DFT results

| Crystal | Functional | Remark | Insulator mass density ρ [g/cc] | Insulator's high-frequency relative permittivity ε_∞ |
|---|---|---|---|---|
| a-AlYO3–4H-SiC interface | r2SCAN | a learned potential made the glass | 4.06 | 3.22 |
| a-La2Si2O7–GaN interface | r2SCAN | a learned potential made the glass | 4.48 | 3.16 |
| a-Al0.6Si0.4O1.7–GaN interface | r2SCAN | a learned potential made the glass | 2.42 | 2.31 |
| a-Si0.9B0.1O1.95–GaN interface | r2SCAN | a learned potential made the glass | 2.23 | 2.15 |
| a-AlPO4–GaN interface | r2SCAN | a learned potential made the glass | 2.14 | 2.07 |
| amorphous BYO3 on 4H-SiC | r2SCAN | a learned potential made the glass | 3.87 | 3.10 |
| a-Ta0.7La0.3O2.2–GaN interface | r2SCAN | a learned potential made the glass | 7.26 | 4.11 |
| amorphous Ta0.9Zr0.1O1.49N0.64 on 4H-SiC | r2SCAN | a learned potential made the glass | 7.67 | 5.26 |